First-principles data

Crystal  Symmetry  Case  Functional  Remark  Result  experiment
orthorhombic EuI2  Pbca, orthorhombic  Se on the I site (3-fold site), site fraction 1/16  DFT (PBEsol)  -  energy of substitution 0.51 eV  -
LuH2Br  R-3m  sheet, 2 layers  r2SCAN+D4+SOC  -  EA 3.04 eV  -
Y2CoZn  Fm-3m  (110) surface, 4.8 Å film  hybrid DFT (HSE06)  -  work function φ 2.92 eV  -
tetragonal AlPd6Fe  P4/mmm, tetragonal  neutral Pd on the Al site, calculated in a cell of 32 atoms  DFT (r2SCAN)  -  DOS within ~0.4 eV of EF 0.755 states/eV per atom; spin polarization near the Fermi level -22.75 %; net spin magnetization integrated over the cell 18.27 Bohr magnetons; largest local magnetic moment (spin contribution) 3.566 Bohr magnetons  -
orthorhombic ordered Ga0.4Al0.6N  Imm2, orthorhombic  Zn on the Al site (site 2 of 2), site fraction 1/15  optB86b-vdW  doubtful: it includes the strain energy of another functional's geometry  energy of substitution 4.54 eV  -
tetragonal CuRh2W(100)  I4/mmm, tetragonal  3.9 Å thick  r2SCAN+SOC  -  surface formation energy 2.60 J m-2  -
TiCo2Al2  -  (100) film, about 11 Å thick, with Ru for the outermost Al  DFT (r2SCAN)  -  magnetic moment 0.49 Bohr magnetons per atom  -
Y4ScSe4  I4/m  (110) surface, 18.5 Å film  hybrid DFT (HSE06)  -  DOS within ~0.2 eV of EF 0.610 states/eV per atom  -
Hf2RhAu3  P4mm  (110) surface, 9.8 Å film  HISS  doubtful: it includes the strain energy of another functional's geometry  surface formation energy 1.53 J m-2  -
monoclinic ScGe  P2_1/m, monoclinic  -  PET-OMat-S (machine-learned potential)  -  B0 89 GPa  -
cubic SnF3(001)  Fm-3m, cubic  8.7 Å thick  DFT-LDA  -  ionization energy 8.38 eV  -
Ti7Co6  R-3m  (10-11) surface, 12.5 Å film  vdW-DF-C09  -  DOS within ~0.2 eV of EF 1.252 states/eV per atom  -
Pt5Ni4  -  (001) film, about 8 Å thick ({210} on the underlying cubic axes), with Ir for the outermost Ni  DFT-LDA  -  work function φ 5.13 eV  -
trigonal Bi2BaO6  P-31m, trigonal  Se on the O site, site fraction 1/18  TASK  -  theoretical width of the largest electronic gap close to EF 1.402 eV; theoretical energy gap between occupied and unoccupied states 1.402 eV  undoped Bi2BaO6 (P-31m): optical gap = 1.93 eV (diffuse reflectance)
tetragonal GaPd2CaGe  P4/nmm, tetragonal  -  r2SCAN+rVV10+SOC  -  DOS within ~0.2 eV of EF 0.515 states/eV per atom  -
tetragonal ZrPdAs2  P4/nmm, tetragonal  -  rVV10  -  DOS within ~0.2 eV of EF 0.587 states/eV per atom  -